compound & space group & system & theory & remark & formation energy E$_{f}$ [eV] \\
\hline
ScHf$_{2}$Al$_{9}$ & P4/mmm & neutral hafnium on the aluminum site (site 3 of 4), 24-atom host supercell, chemical potentials taken from the elemental phases & HSE06 hybrid DFT & doubtful: it includes the strain energy of another functional's geometry & 0.73 \\
Hf5IrGa2 & Fmmm & neutral Ir vacancy, 32-atom cell, from the pure elements & r2SCAN meta-GGA & - & 4.25 \\